r²SCAN+rVV10 predicts that initially bare bixbyite Y2O3(111), after adsorbing 6.2 HBr per nm² (1.94 nm² cell) (remark: a rebuilt layer, which a real surface needn't reach) has a ⟨q_Bader⟩ before modification, surface Y sites taking up 1 added Br of 2.20 e, a mean Bader charge of surface Y bonded to 1 added Br, after modification of 2.23 e, a mean Y–O back-bond length before modification, for back bonds that stay intact, surface Y bonded to 1 of the added Br of 2.281 Å and a d_bb(Y–O), mean over intact back bonds, after modification, surface Y bonded to 1 added Br of 2.317 Å.